Computed values

When Ag2HgPd4Ta2 (Cm, No. 8) is calculated with mBEEF, the density of electronic states g(E) within roughly 0.4 eV on either side of the Fermi level is 0.459 states/eV per atom.
When a neutral Si vacancy defect in OSi3Ti5 (P63/mcm, No. 193) (supercell of 36 atoms) is calculated with HSE06, the density of electronic states g(E) within roughly 0.4 eV on either side of the Fermi level is 0.420 states/eV per atom.
We ran WC on CrB-type BW and found that its density of electronic states g(E) within roughly 0.4 eV on either side of the Fermi level is 0.388 states/eV per atom.
We ran vdW-DF-cx on CoHfSi (Pnma, No. 62) and found that its density of electronic states g(E) within roughly 0.4 eV on either side of the Fermi level is 0.681 states/eV per atom.
We ran PBEsol on CGeSi4Sn2 (Cm, No. 8) and found that its density of electronic states g(E) within roughly 0.4 eV on either side of the Fermi level is 0.216 states/eV per atom, its Voigt–Reuss–Hill shear modulus is 32.65 GPa, its VRH-averaged elastic modulus E is 85.43 GPa, its highest phonon frequency at q = 0 for the cell used in the calculation is 609.4 cm⁻¹, its Poisson's ratio (Voigt–Reuss–Hill average) is 0.308 and its hardness (Vickers, empirical estimate) is 4.930 GPa.
When CoNi2V (P4/mmm, No. 123) is calculated with LDA (remark: doubtful: the average over energy may be far from the value at the Fermi level itself, and can even change the other way), the density of electronic states g(E) within roughly 0.4 eV on either side of the Fermi level is 1.098 states/eV per atom.
We ran HSE06 on P substituting for Se in Sc3Bi2Se (C2/m) (1 in 6) and found that its density of electronic states g(E) within roughly 0.4 eV on either side of the Fermi level is 0.322 states/eV per atom.
We ran LDA on rock-salt ScSe (Fm-3m) and found that its density of electronic states g(E) within roughly 0.4 eV on either side of the Fermi level is 0.651 states/eV per atom.
We ran OFR2 on ordered In0.75Ga0.25Sb (C2, No. 5) and found that its density of electronic states g(E) within roughly 0.4 eV on either side of the Fermi level is 0.426 states/eV per atom.
When Co4MnTe6 (R-3, No. 148) is calculated with PBEsol (remark: not the ground state), the density of electronic states g(E) within roughly 0.4 eV on either side of the Fermi level is 0.823 states/eV per atom, the spin polarization P close to the Fermi level is -10.09 %, the Voigt–Reuss–Hill shear modulus is 46.25 GPa, the VRH-averaged elastic modulus E is 120.5 GPa, the C11 is 167.4 GPa and the C12 is 71.76 GPa.
We ran vdW-DF on ReS6Se2Sn2W (Cm, No. 8) and found that its density of electronic states g(E) within roughly 0.4 eV on either side of the Fermi level is 0.313 states/eV per atom.
When a neutral Ru vacancy defect in Al4Cu2NiRu (Amm2, No. 38) (supercell of 32 atoms) is calculated with HISS, the density of electronic states g(E) within roughly 0.4 eV on either side of the Fermi level is 0.213 states/eV per atom.
When a neutral Pd vacancy (site 2 of 2) in Pd4GeSe8 (R-3m) (26-atom cell) is calculated with vdW-DF-C09, the density of electronic states g(E) within roughly 0.4 eV on either side of the Fermi level is 0.482 states/eV per atom.
When a Mn dopant on a Fe site in delafossite CuFeO2 (R-3m, No. 166) (site fraction 1/7) is calculated with r²SCAN, the density of electronic states g(E) within roughly 0.4 eV on either side of the Fermi level is 0.330 states/eV per atom, the spin polarization P close to the Fermi level is -91.32 %, the total spin moment m_s of the cell is 32 Bohr magnetons and the max. atomic spin moment m_s is 4.036 Bohr magnetons.
When a neutral Cl vacancy defect in Cl6Cs2PbPd (Fm-3m, No. 225) (supercell of 40 atoms) is calculated with SG4, the density of electronic states g(E) within roughly 0.4 eV on either side of the Fermi level is 0.331 states/eV per atom.
When Mo3Se8Ti (P-6m2, No. 187) is calculated with LDA, the density of electronic states g(E) within roughly 0.4 eV on either side of the Fermi level is 0.187 states/eV per atom.